Simulation summary

r²SCAN predicts that monoclinic V2W3Mo2 in C2/m, #12 has an EFG V_zz (V) of -0.79 ×10²¹ V/m², a vanadium electric field gradient (EFG) asymmetry parameter of 0.67, a magnitude of C_Q(V) of 0.998 MHz, a highest nuclear quadrupole resonance frequency of vanadium of 0.204 MHz, an EFG V_zz (Mo) of 0.65 ×10²¹ V/m² and a molybdenum electric field gradient (EFG) asymmetry parameter of 0.94.
r²SCAN predicts that rhombohedral Sc4IrZn2Al in R-3m, #166 has an EFG V_zz (Zn) of 0.81 ×10²¹ V/m², a zinc electric field gradient (EFG) asymmetry parameter of 0.00, a magnitude of C_Q(Zn) of 2.39 MHz, a highest nuclear quadrupole resonance frequency of zinc of 0.717 MHz, an EFG V_zz (Al) of -0.86 ×10²¹ V/m² and an aluminum electric field gradient (EFG) asymmetry parameter of 0.00.
r²SCAN predicts that Sc2B3C in Pmm2 has an EFG V_zz (C) of 0.56 ×10²¹ V/m² and a carbon electric field gradient (EFG) asymmetry parameter of 0.00.
r2SCAN+rVV10 predicts that cubic Ca6CeTe8 in Fm-3m, #225 has an EFG V_zz (Ca) of 0.11 ×10²¹ V/m², a calcium electric field gradient (EFG) asymmetry parameter of 0.64, a magnitude of C_Q(Ca) of 0.109 MHz, a highest nuclear quadrupole resonance frequency of calcium of 0.022 MHz and an EFG V_zz (Ce) of 0.00 ×10²¹ V/m².